Computed values

- F (R-3m): r2SCAN+D3(BJ) lowest optical phonon frequency at Γ (imaginary shown as negative) 16.15 1/cm
- MgZn₅Se₆ (P3m1): DFT (PBEsol) lowest optical phonon frequency at Γ (imaginary shown as negative) 28.04 1/cm, one-third of the trace of the high-frequency dielectric tensor 6.811, direction-averaged n(0) 2.610, birefringence Δn (ne − no) -0.011
- NaSbTe₂ (P4mm): DFT (PBEsol) lowest optical phonon frequency at Γ (imaginary shown as negative) -56.77 1/cm
- Ti₃MoCuNi (I4/mmm), biaxially strained by +1% in the (110) plane: DFT (PBEsol) lowest optical phonon frequency at Γ (imaginary shown as negative) -40.52 1/cm